| Crystal | Space group | Case | Functional | Remark | Result |
|---|---|---|---|---|---|
| SnTeS₄ | Pmn2₁ | freestanding sheet, 3 layers | HSE06+D3(BJ) | - | electron affinity (EA) 4.92 eV |
| Ga₂Al₂P₃Sb | P3m1 | Ge dopant on an Al site (next to 3 P and 1 Sb), 12.5% Ge | r²SCAN+D3(BJ) | doubtful: the moment doesn't fit the electron count, so bands are partly filled on this k-mesh | calculated energy gap between occupied and unoccupied states 0.000 eV |
| TiMo | Pmmn | (100) facet, 8.9 Å film | HISS | - | calculated band gap 0.00 eV |
| MgCdHg₄Zn₂Te₈ | Cm | - | GGA-PBEsol | - | energy relative to the composition-weighted average of CdHg₂ZnTe₄ and MgHg₂ZnTe₄ in their P3m1 forms 0.259 meV per atom |
| Ta₃W | R-3m | neutral Ta monovacancy, 32-atom cell, W-rich | HSE06 hybrid DFT | doubtful: it includes the strain energy of another functional's geometry | defect formation energy 3.51 eV |
| CdO | Pm-3n | (111) facet, 7.2 Å film | DFT-LDA | - | ionization energy 6.16 eV |
| Zn | R-3m | substitutional Cd (site 1 of 2), 3.7% Cd | optB88-vdW | doubtful: the result may owe much to the strain of another method's geometry | electronic density of states near the Fermi level (within about 0.4 eV) 0.201 states/eV per atom |
| CaCu₄As₂ | R-3m | Hg dopant on a Cu site (next to 4 As and 6 Cu), 1 in 16 | HSE06 hybrid DFT | - | electronic density of states near the Fermi level (within about 0.4 eV) 0.112 states/eV per atom |
| WSi₂C₃ | I-4m2 | (100) facet, 9.3 Å film | r2SCAN meta-GGA | - | workfunction 5.09 eV |
| Zn4S2SeTe | P3m1 | - | r2SCAN meta-GGA | - | cell length a 3.985 angstrom; c-axis lattice parameter 26.18 angstrom |
| CdHg₂SSe₂ | Cmc2₁ | - | PET-OMAD-S (machine-learned potential) | - | formation energy per atom -0.33 eV atom⁻¹ |
| Ti6Ir7Al16 | Fm-3m | Au substituting for Ti, 1 in 6 | MS-PBEl | doubtful: it includes the strain energy of another functional's geometry | ΔE_sub -0.26 eV |